Computed values

We ran r2SCAN+rVV10 on Zn2CdMgTe4 (I-4) and found that its net magnetic moment is 0.00 μB per atom.

We ran r²SCAN on Li2Rb2SiO4 (P-1) and found that its computed band gap is 4.78 eV.

When 4H-SrMnO3 (P63/mmc) is calculated with PBEsol+DMFT at 600 K, the magnetic ions' share of the states at the poorer edge of that gap is 61 %.

We ran r²SCAN on LaKO2 (R-3m) (gap: HSE06, wavelength: 589, thickness: 500) and found that its computed Kane energy of the transition across the least direct gap is 0.65 eV.

When PdK2As2 (Cmcm) is calculated with r²SCAN, the volume is 28.2 Å³ per atom.

When MoBO4 (I4_1/amd) is calculated with r2SCAN+U, the bulk modulus is 258 GPa.

When W4Na3O13 (I4/mmm) (non-spin-polarized) is calculated with r2SCAN+U, the density is 6.94 g/cm³ and the states at Fermi level is 0.058 per eV per atom.

When LuTi3(BO3)4 (R32) is calculated with r²SCAN, the largest atomic moment is 0.72 μB, the magnetisation is 0.17 T and the lead of parallel spins over the best other order is 1 meV per magnetic atom.

When TiFeRh2 (Fm-3m) is calculated with r²SCAN, the largest atomic moment is 3.42 μB, the magnetisation is 0.90 T, the size of the spin polarisation at Fermi level is 54 % and the lead of parallel spins over the best other order is 63 meV per magnetic atom.

When CrMn2BrCl5 (Pmn2_1) is calculated with a study of an altermagnet's splitting in HSE06 (with r2SCAN+U+rVV10's k-mesh correction), the mean altermagnetic splitting in HSE06 is 0.145 eV.

When NdLiS2 (R-3m) is calculated with HSE (remark: 4f levels left out), the computed band gap is 2.62 eV.

When NbTiO2 (R-3m) is calculated with GGA-PBE, the bulk modulus is 224 GPa.